Computed values

Crystal, Symmetry, Case, Functional, Remark, Result
nickel monosilicide, Pnma, "C-N pair (both atoms off-center substitutionals on Ni sites), MnP type structure, 96-site supercell, 2.80 Å apart, on lattice sites 2.65 Å apart, sharing no host neighbours, C beside 4 Si, N beside 3 Si and 1 Ni", PBEsol on rescaled r²SCAN geometries, "not checked against measurements; may include binding to the vacancies beside the guests; the interaction reaches far, so further shells and periodic images may matter", binding energy of the complex (positive if association is favoured) 1.165 eV
molybdenum, Im-3m, "B-N interstitial pair, 108-atom host supercell", PBEsol on rescaled r²SCAN geometries, "not checked against measurements; the interaction reaches far, so further shells and periodic images may matter", E_bind for the most energetically favourable geometry found (positive if bound) 0.418 eV
copper, Fm-3m, "substitutional Al-Mo pair (both on Cu sites), 108-atom host supercell", RPBE on rescaled r²SCAN geometries, the same calculation in r2SCAN missed its lab check on indium's pairs in Cu and Ag, E_bind for the most energetically favourable geometry found (positive if bound) 0.144 eV
Ru, P63/mmc, "C-H pair (interstitial C and interstitial H), 96-site supercell, 5.16 Å apart, sharing no host neighbours, C beside 6 Ru, H beside 6 Ru", RPBE on rescaled r²SCAN geometries, not checked against measurements, binding energy of the complex (positive if association is favoured) -0.001 eV
nickel monoaluminide, Pm-3m, "Mn_Al–O_Ni pair with O off-center, CsCl-type, supercell with 108 lattice sites, 4.52 Å apart after relaxation, sites 4.75 Å apart in the perfect lattice, no host neighbours in common, O next to 4 Al and 1 Ni atoms", RPBE on rescaled r²SCAN geometries, not checked against measurements; may include binding to the vacancy beside O, binding energy of the complex (positive if association is favoured) 0.010 eV
iridium, Fm-3m, "pair of substitutional manganese atoms on the Ir sublattice, 108-atom host supercell", PBEsol on rescaled r²SCAN geometries, the same calculation in r2SCAN missed its lab check on indium's pairs in Cu and Ag, E_bind for the most energetically favourable geometry found (positive if bound) -0.017 eV
Co, Fm-3m, "F-O pair (F off-centre on a vacant Co site and interstitial O), 108-site supercell", RPBE on rescaled r²SCAN geometries, "not checked against measurements; may include binding to the vacancy beside F; the interaction reaches far, so further shells and periodic images may matter", E_bind for the most energetically favourable geometry found (positive if bound) 1.038 eV